Calculated properties

Crystal & Symmetry & Case & Functional & Remark & Surface energy [J/m^2] \\
\hline
PtNiGe$_2$(010) & Pmn2$_1$, #31 & 11.2 Å thin film & RPBE & doubtful: it includes the strain energy of another functional's geometry & 1.38 \\
Ge2N2O & Cmc21 & (010) surface, 11.7 Å film & DFT-PBEsol & doubtful: it includes the strain energy of another functional's geometry & 1.57 \\
CaMnBi$_2$(100) & P4/nmm, #129 & 4.5 Å thin film & DFT-PBE & not the ground state; doubtful: it includes the strain energy of another functional's geometry & 0.49 \\
GaAlAs2 & Pmn21 & (110) surface, 10.8 Å film & DFT-PBEsol & - & 1.06 \\
CdAl(10-10) & R-3m, #166 & 3.4 Å thin film & DFT-PBE & doubtful: it includes the strain energy of another functional's geometry & 0.55 \\
gamma-TiAl & P4/mmm & (110) surface, 10.0 Å film & PET-OMAD-S (machine-learned potential) & - & 1.79 \\
ordered In$_2$S$_{2.5}$Se$_{0.5}$(100) & C2, #5 & 19.5 Å thin film & SevenNet-l3i5 (machine-learned potential) & - & 0.28 \\
ScSn$_3$(0001) & P6$_3$/mmc, #194 & 11.3 Å thin film & vdW-DF-cx & doubtful: it includes the strain energy of another functional's geometry & 0.64 \\
α-Bi$_2$O$_3$(010) & P2$_1$/c, #14 & 4.0 Å thin film & MACE-MPA-0 (machine-learned potential) & - & 0.24 \\
Ga$_6$PAs$_5$(010) & Cm, #8 & 6.1 Å thin film & SevenNet-l3i5 (machine-learned potential) & - & 0.58 \\
Ti$_2$AlC MAX phase(10-10) & P6$_3$/mmc, #194 & 10.6 Å thin film & DFT-PBE & - & 2.59 \\
wurtzite GaSb(11-20) & P6$_3$mc, #186 & 4.3 Å thin film & DFT-PBEsol & - & 0.45 \\